DFT results

Compound	Symmetry	Case	Theory	Remark	Result
gaseous IrHCl2	-	name: dichlorohydridoiridium	ωB97M-V//ωB97X-D3(BJ)	-	Ir 5d share of the orbital emptied by vertical ionization 76 %; Ir 6s share of the orbital emptied by vertical ionization 19 %; root-mean-square radius of the orbital emptied by vertical ionization 1.2 Å
amorphous gallium zinc oxide with an atomic Ga:Zn ratio of 1:1	-	Ga atom (bonded to 4 O; 3.67 Å from the defect) at an O vacancy (charge +2; the missing O was bonded to 1 Ga and 3 Zn; nearest metals Ga at 2.1 Å, Zn at 2.2 Å, Zn at 2.2 Å, Zn at 2.2 Å and Ga at 3.0 Å)	LAK on r2SCAN geometries	such values missed their lab check; a learned potential made the glass; includes a lasting rearrangement of the glass	quadrupole coupling C_Q of ⁷¹Ga 21.5 MHz
BaPtP	P213	r2SCAN structure	HSE06 + Boltzmann transport with a constant mean free path	not checked against measurements	transverse orbital magnetoresistance Δρ/ρ (averaged over three axes, with field times mean free path at 100 T nm) 2.6 %; transverse orbital magnetoresistance Δρ/ρ (averaged over three axes, with field times mean free path at 1000 T nm) 150 %; longitudinal orbital magnetoresistance Δρ/ρ (averaged over three axes, with field times mean free path at 100 T nm) 0.75 %; longitudinal orbital magnetoresistance Δρ/ρ (averaged over three axes, with field times mean free path at 1000 T nm) 9.4 %
gas-phase electron-impact dissociative ionization SbH2(SH) + e⁻ → SH⁺ + SbH2 + 2e⁻	-	-	PBE0-D3(BJ)//ωB97X-D3(BJ)	not checked against measurements	thermochemical threshold energy at 0 K 12.88 eV